First-principles data

With HSE06-D3(BJ)//r²SCAN+rVV10, we obtain for the etch step HF(g) → F (on 1 Mo) + H (on 2 Mo) (HF splitting its H-F bond, starting over Mo and S) on monolayer MoS2, with one top S in 16 missing (periodic slab with a lateral area of 1.40 nm²) (remark: its k-points omit Γ, so the gap may be too wide) a theoretical initial thin-slab band gap including surface states of 1.68 eV, an energy of the highest occupied state of the initial slab, referenced to vacuum of -6.28 eV, a lowest unoccupied level of the slab relative to the vacuum level before reaction of -4.60 eV, a theoretical Eg of the thin slab at the TS, surface states included of 1.80 eV and a theoretical HOMO–LUMO gap of the thin slab with the reaction products adsorbed, including surface states of 1.84 eV. With scalar-relativistic r²SCAN, we obtain for an isolated system of one neutral potassium atom and one neutral cadmium atom (lowest state identified, spin-unrestricted SCF) a net number of unpaired electrons at 0.7 Å of 1, a net number of unpaired electrons at 0.8 Å of 1, a net number of unpaired electrons at 0.9 Å of 1, a net number of unpaired electrons at 1 Å of 1, a net number of unpaired electrons at 1.1 Å of 1 and a net number of unpaired electrons at 1.2 Å of 1. With rev-vdW-DF2, we obtain for adsorbed Al(CH3)3F on the Al-terminated γ-TiAl(110) surface a shortest F–Al bond length between adsorbate and surface of 1.80 angstrom, a largest Al-C bond length inside the adsorbate of 2.02 angstrom and a d_Al–F of the adsorbed species of 1.90 angstrom. Calculations on the gas-phase reaction Mg(iBu)2 → Mg(iBu) + iBu with a collision-limit estimate on ωB97M(2)//PBE0-D3(BJ) (remark: not checked against measurements) yield an upper-limit estimate of log10(k∞ / s⁻¹) at T = 200 °C of -7.5, an upper-limit estimate of log10(k∞ / s⁻¹) at T = 300 °C of -2.6 and an upper-limit estimate of log10(k∞ / s⁻¹) at T = 400 °C of 0.8. With rev-vdW-DF2//r²SCAN+rVV10, we obtain for the reaction O-HfI3* + H2O → O-HfI2(OH)* + HI (co-reactant's ligand exchange; following O-H* + HfI4 → O-HfI3* + HI; the grafted Hf is bonded to two O and one OH of the surface) on hydroxylated (-111) surface of monoclinic HfO2, bearing 2.3 terminal and 2.3 bridging OH groups per square nanometre (1.31 nm² slab cell) (remark: not checked against measurements) an adsorption energy of the reactant before it reacts (negative values mean binding) of -1.56 eV, an overall reaction energy, from separated reactants to separated products of 0.13 eV, a reaction energy at the most stable site found, from separated reactants to separated products of 0.02 eV, a reaction energy excluding product desorption (separated reactants to adsorbed products) of -0.33 eV and an energy required to desorb the gaseous product of 0.46 eV. Calculations on the ionizing electron–FeI(CO)2 collision in the gas phase that yields the FeI(CO) cation, a neutral CO fragment and 2 free electrons with r²SCAN-D4//ωB97X-D3(BJ) (remark: not checked against measurements) yield an Eth (thermochemical, 0 K) of 9.51 eV. Calculations on SiH2(NEt2)2 adsorbed on bare Ru(0001) (coverage 0.63 per nm², intact) with vdW-DF2 (remark: the same calculation in r2SCAN+rVV10 missed its lab check; at best metastable, as a reacted form is lower in r2SCAN+rVV10) yield an adsorption energy, negative when adsorption is favourable of -0.85 eV. With r²SCAN, we obtain for polar orthorhombic (Pca21) ZrO2 with Y on 6.25% of the cation sites and compensating vacancies on 1.56% of the O sites, with the dopants filling adjacent cation planes in turn, normal to the polar phase's c axis (stress-free, Zr30Y2O63 cell, uniform polarization reversal with the polar and spacer layers swapping roles) (remark: the same calculation in r2SCAN+rVV10 missed its lab check; real films switch at far lower fields) a forward-switching intrinsic Ec, from the steepest gradient of the energy–polarization path of 5.2 MV/cm and an Ec (intrinsic, max. path slope, backward) of 5.7 MV/cm. Calculations on the model's 4 Al atoms bonded to six O in the amorphous Al2O3 in a stack of Al2O3 on the In-terminated InAs(001) surface with PBEsol on HSE06 geometries (remark: atoms' shifts narrowly missed their lab check; one small model of the interface; the frozen core made Al's shifts 12% off in test molecules) yield an average initial-state binding-energy shift ΔEB of the Al 2p level from its mean in the interior of the amorphous Al2O3 of 0.18 eV, a minimum Al 2p binding-energy shift in the initial-state approximation, referenced to the mean line inside the amorphous Al2O3 layer of 0.06 eV and a max initial-state ΔEB(Al 2p) relative to the average EB inside the amorphous Al2O3 of 0.36 eV. Calculations on the gas-phase reaction Zr(MeCp)2Me(OMe) → Zr(MeCp)2Me + OMe with a collision-limit estimate on PBE0-D3(BJ) (remark: not checked against measurements) yield an upper-limit estimate of log10(k∞ / s⁻¹) at T = 200 °C of -24.9, an upper-limit estimate of log10(k∞ / s⁻¹) at T = 300 °C of -17.2 and an upper-limit estimate of log10(k∞ / s⁻¹) at T = 400 °C of -11.7. With r²SCAN, we obtain for a Si interstitial (Si_{i}) in tantalum disilicide (P6_222, No. 180) (remark: this method missed its lab check on diffusion in compounds) an activation energy for migration within the ab plane of 0.57 eV, an Ea for diffusion in the a–b plane, formation energy included, stoichiometric material at 300 °C of 4.66 eV, an activation energy for basal migration, measured from the lowest-lying metastable configuration on the path of 0.13 eV, an Em along c of 0.57 eV, an activation energy for diffusion along c (formation + migration), stoichiometric crystal at 300 °C of 4.66 eV and a diffusion barrier along [001] with the lowest metastable state along the pathway as the energy zero of 0.13 eV. Calculations on the reaction SnCl4 → SnCl3* + Cl* on H/Si(100)-(2×1) at one H per dimer atom (1.18 nm² supercell, gas pressure 10 Pa) with transition-state theory on r²SCAN+rVV10 (remark: this method missed its lab check on sticking probabilities; with estimated vibrations) yield a log10 of the net rate per site in s⁻¹ at 150 °C, ignoring competing reactions of -16.7, a log10 of the net rate per site in s⁻¹ at 250 °C, ignoring competing reactions of -13.5, a log10 of the net rate per site in s⁻¹ at 350 °C, ignoring competing reactions of -11.2 and a log10 of the net rate per site in s⁻¹ at 450 °C, ignoring competing reactions of -9.6. Calculations on polar o-HfO2 with 18.8% of the cations replaced by Ti (fully relaxed, single Hf26Ti6O64 SQS) with r²SCAN+rVV10 yield an average Bader charge per Ti atom of 2.35 e, an average Bader charge per Hf atom of 2.73 e and an average Bader charge per O atom of -1.33 e. With r²SCAN, we obtain for Co hopping between interstitial positions in Ti2AlC (P6_3/mmc, No. 194) a magnetic moment of Co at the transition state of 1.23 μ_B, a saddle-point relaxation volume of 7.7 Å3, a d_min(Co-Al) at the TS of 2.22 angstrom and a d_min(Co-Ti) at the TS of 2.48 angstrom. With LDA, we obtain for Sn-doped Pbcn HfO2 (18.8 cat.% Sn) (fully relaxed, single Hf26Sn6O64 SQS) (remark: not checked against measurements) a shortest edge length of the pseudo-cubic unit cell of 4.867 angstrom, an intermediate pseudo-cubic cell parameter of 5.149 angstrom and a longest pseudocubic axis of 5.644 angstrom. With ωB97M-V/C-PCM//B3LYP-D4, we obtain for the silicon nitride wet-etch step in which aqueous HF with acetic acid breaks the Si-N bond of the model cluster Si(OH)3-NHSiH3 (1 M pre-complexed etchant, +3 explicit H2O, associative route) (remark: this method missed its lab check; ωB97M-V's Si-N barriers are far below those from measured etch rates) a largest free energy barrier at 25 °C measured from the reactants or any preceding minimum of 37.7 kJ/mol and a log10 of the Eyring rate constant per bond (s⁻¹) at 25 °C and 1 M preassociated etchant of 6.2. Calculations on Si-terminated hexagonal MoSi2(10-11) with one Mo atom 1.2 Å below the surface replaced by Hf with RPBE on rescaled rev-vdW-DF2 geometries (remark: the same calculation in rev-vdW-DF2 missed its lab check on pure metals) yield a substitution energy of Hf for Mo relative to bulk Hf and bulk Mo of -0.11 eV and a ΔE_seg (this site minus the equivalent site at 4.6 Å depth) of -0.42 eV. Calculations on CaPdIn (Pnma, No. 62) (after r2SCAN structural relaxation, unit cell with b < a < c) with LAK yield a specific Sharvin conductance, (001) plane of 0.329 ×10¹⁵ S/m², a specific Sharvin conductance, (100) plane of 0.373 ×10¹⁵ S/m², a specific Sharvin conductance, (010) plane of 0.543 ×10¹⁵ S/m², a specific Sharvin conductance, (110) plane of 0.532 ×10¹⁵ S/m², a specific Sharvin conductance, (101) plane of 0.366 ×10¹⁵ S/m² and a specific Sharvin conductance, (011) plane of 0.514 ×10¹⁵ S/m². Calculations on butanethiol adsorbed on SiOCH, modeled as methylated amorphous SiO2 with 2.8 Si-CH3 and 1.4 OH per nm² (lateral cell area: 1.45 nm²) with transition-state theory on HSE06-D3(BJ)//r²SCAN+rVV10 (remark: not checked against measurements; one patch of a glass that a learned potential made; the slab may have a lower form) yield an Arrhenius desorption activation energy of the intact molecule at 250 °C of 0.76 eV, a log10 of the molecular desorption rate constant in s⁻¹ at 150 °C of 7.9, a log10 of the molecular desorption rate constant in s⁻¹ at 250 °C of 9.6, a log10 of the molecular desorption rate constant in s⁻¹ at 350 °C of 10.8 and a log10 of the molecular desorption rate constant in s⁻¹ at 450 °C of 11.6. With BEEF-vdW on rescaled rev-vdW-DF2 geometries, we obtain for substitutional Al at the Si site 1.4 Å below the Si-terminated (011) surface of MnP-type RhSi (b < a < c setting) (remark: the same calculation in rev-vdW-DF2 missed its lab check on pure metals) a substitution energy of Al for Si relative to bulk Al and bulk Si of 0.33 eV and a ΔE_seg (this site minus the equivalent site at 4.2 Å depth) of 0.13 eV. Calculations on tetragonal (P42/nmc) ZrO2 with Sc on 3.12% of the cation sites and Cl on 1.56% of the anion sites (stress-free, one quasi-random Zr31ScO63Cl cell) with LDA (remark: not checked against measurements) yield a shortest edge length of the pseudo-cubic unit cell of 5.053 angstrom, an intermediate pseudo-cubic cell parameter of 5.053 angstrom and a longest pseudocubic axis of 5.153 angstrom. With PBE0-D3(BJ)//ωB97X-D3(BJ), we obtain for the gas-phase dissociative electron attachment e⁻ + AlMe2(iBu) → AlMe(iBu) + CH3⁻ (remark: not checked against measurements) an Eth (thermochemical, 0 K) of 3.44 eV. With r²SCAN, we obtain for O interstitial in 1:3:2 (In:Ga:Zn) amorphous In-Ga-Zn oxide (charge 0, as a peroxide ion, with O bonded to Ga at 1.88 Å, Zn at 2.08 Å, and O bonded to Ga at 1.84 Å) (remark: a learned potential made the glass) a bond distance R_O–O of 1.504 angstrom, a highest local vibrational mode frequency of the defect (harmonic, frozen host) of 879 cm^-1 and an average net Bader charge on that O of -0.71 e. Calculations on the splitting of a free GeH4 molecule into neutral GeH3 and H fragments with B2GP-PLYP-D3(BJ)//ωB97X-D3(BJ) (remark: not checked against measurements) yield a bond dissociation energy D_0 of 3.52 eV.